amorphous HfO₂ with 6.7 F atoms/nm², surface Hf atom (bonded to 3 O and 3 F, and to N of the adsorbate; 2.6 Å below the adsorbate-free surface's top heavy atom) beside intact adsorbed HfCp(NMe2)3, surface concentration Γ = 0.84 nm⁻²; r²SCAN+rVV10 (remark: one small patch, and a learned potential made the glass; the surface is metastable, as it has a lower form); length of the shortest hafnium–oxygen bond: 2.01 Å; largest bond length d(Hf–O): 2.04 Å; length of the shortest hafnium–fluorine bond: 2.20 Å; largest bond length d(Hf–F): 2.31 Å; d(Hf–N_ads): 2.44 Å